We ran LAK on r2SCAN geometries on an O atom (neighbours Zn at 1.95 Å (which has 4 O), Ga at 1.97 Å (6 O), Zn at 2.03 Å (4 O), In at 2.24 Å (6 O); 2.54 Å from the defect) at interstitial H (charge 0; as H on metal; nearest metals Zn at 2.0 Å, Zn at 2.1 Å, Ga at 2.8 Å, Zn at 2.9 Å and Ga at 3.0 Å) in a-In–Ga–Zn–O with cation ratio In:Ga:Zn = 2:2:1 (remark: a learned potential made the glass; this form is never the stable one in HSE06) and found that its ¹⁷O isotropic hyperfine coupling constant is -33.9 MHz, its ¹⁷O hyperfine coupling Axx (smallest-magnitude principal value) is -24.3 MHz, its ¹⁷O hyperfine principal value (intermediate in magnitude) is -24.5 MHz and its ¹⁷O hyperfine principal value (largest in magnitude) is -52.9 MHz.
When gaseous Ge(Me-amd)2 (Me-amd: N,N'-dimethylacetamidinato) is calculated with ωB97M-V//PBE0-D3(BJ), the ground-spin-state multiplicity is 1.
We ran HSE06-D3(BJ) on r2SCAN+rVV10 geometries on a 5-layer stack of BN in Ab Bc Cb Bc Cb stacking (sites lettered from the bottom, anions in capitals) (remark: not checked against measurements) and found that its potential step (top vacuum minus bottom vacuum) is 113.8 mV and its P_2D (out of plane, positive upward) is 1.008 pC/m.
When the gas-phase reaction SiCl3(CH2CH2CH3) + Si(CH3)(OSiH3)3 → SiCl2(CH3)(CH2CH2CH3) + SiCl(OSiH3)3 (second reactant: a molecular model of a methyl; surface modeled: a low-k organosilicate) is calculated with ωB97X-D3(BJ), the bond length r(Si–Cl) (reactant 1, reacting bond) is 2.04 Å, the Mayer bond order of the reacting Si-Cl bond in the first reactant is 1.20, the Hirshfeld partial charge on the Si atom of the first reactant is 0.36 e, the Si–C interatomic distance for the bond undergoing reaction in the second reactant is 1.84 Å, the MBO of the reacting Si–C bond in reactant 2 is 1.22 and the partial atomic charge (Hirshfeld) on the reacting silicon of the second reactant is 0.57 e.
We ran ωB97X-D3(BJ) on gaseous RuH(PhEt)(SiH3) (PhEt: ethylbenzene) and found that its permanent electric dipole moment (μ) is 4.73 D.
We ran RPBE//rev-vdW-DF2 on the reaction Al(CH3CH(CH2)CH3)(iPr-amd)* → Al(CH3CH(CH2)CH3)* + iPr-amd* on Al-terminated θ-CuAl2(001) (iPr-amd: N,N'-diisopropylacetamidinate) (remark: this method puts whole depositions too far uphill) and found that its reaction energy at infinite separation of the adsorbed species is -0.58 eV.
We ran scalar-relativistic LDA on a neutral Y atom interacting with a neutral Lu atom in vacuum (lowest electronic state found, relative to the separate atoms) (remark: not checked against measurements) and found that its two-body interaction energy at 1.4 Å separation is 36.28 eV, its two-body interaction energy at 1.5 Å separation is 23.37 eV, its two-body interaction energy at 1.6 Å separation is 14.91 eV, its two-body interaction energy at 1.8 Å separation is 5.442 eV, its two-body interaction energy at 2 Å separation is 1.193 eV and its two-body interaction energy at 2.2 Å separation is -0.477 eV.
When a complex of carbon replacing oxygen and carbon replacing oxygen in β-Ga₂O₃ (space group C2/m, monoclinic) (charge -2, on the O site with 3 Ga at 1.84 to 1.94 Å, atom: Ga with 1 C at 1.96 Å and 5 O at 1.99 to 2.28 Å, 2.0 Å from the defect) is calculated with PBEsol ΔSCF on r2SCAN geometries (remark: such values missed their lab check, which had only other elements), the gallium 2p core-electron binding energy minus its value at the same site in the defect-free lattice is -1.21 eV and the Ga 2p binding energy minus its site-averaged value in the defect-free lattice is -1.28 eV.